Computed values

AlBiTi₂O₆ in #123, at 5 GPa; PBEsol; average DOS within approximately ±0.2 eV of the Fermi level 0.122 states/eV per atom
CuSnO2 in P4mm; PBE+D3; average DOS within approximately ±0.2 eV of the Fermi level 0.428 states/eV per atom; ⟨vF⟩ 3.437 10⁵ m/s
HgLiNa in #187; PBEsol; average DOS within approximately ±0.2 eV of the Fermi level 0.511 states/eV per atom; ⟨vF⟩ 6.931 10⁵ m/s
SnNbCa₂O₆ in #87; SCAN; average DOS within approximately ±0.2 eV of the Fermi level 0.582 states/eV per atom
ordered Ge₁.₅Si₀.₅C in #156, at 0.5 GPa; LDA; average DOS within approximately ±0.2 eV of the Fermi level 0.290 states/eV per atom
In₂BAs₃ in #156; PBEsol; average DOS within approximately ±0.2 eV of the Fermi level 0.069 states/eV per atom
body-centered cubic Ga in #229; PBE; average DOS within approximately ±0.2 eV of the Fermi level 0.415 states/eV per atom; relative energy E_rel (reference: I4̄3d structure) 16.07 meV atom⁻¹
CuAgMg in #74; PW91; average DOS within approximately ±0.2 eV of the Fermi level 0.382 states/eV per atom
MoTiS₄ in #187, -1.5% uniaxial strain along [1-100], other dimensions held; rev-vdW-DF2 (remark: doubtful); average DOS within approximately ±0.2 eV of the Fermi level 0.176 states/eV per atom
OsTi in #221, on the lattice of HfOs; r2SCAN; average DOS within approximately ±0.2 eV of the Fermi level 0.168 states/eV per atom
MnAuAl4 in I422, +1.5% uniaxial strain along [001]; r2SCAN; average DOS within approximately ±0.2 eV of the Fermi level 0.362 states/eV per atom; spin polarization near EF 9.27 %; largest single-site spin moment (m_max) 2.778 μ_B
SnCd₄S₃Te₂ in #107; r2SCAN; average DOS within approximately ±0.2 eV of the Fermi level 0.138 states/eV per atom
WTiO₅ in #38, -3.6% biaxial strain in the (001) plane; RPBE; average DOS within approximately ±0.2 eV of the Fermi level 0.088 states/eV per atom
PbGe in #119; r2SCAN; average DOS within approximately ±0.2 eV of the Fermi level 0.475 states/eV per atom
ordered PtSi₀.₂₅Ge₀.₇₅ in #6; LDA+SOC; average DOS within approximately ±0.2 eV of the Fermi level 0.264 states/eV per atom
ZrSe₂ in #225; r2SCAN+D3(BJ) (remark: doubtful); average DOS within approximately ±0.2 eV of the Fermi level 0.279 states/eV per atom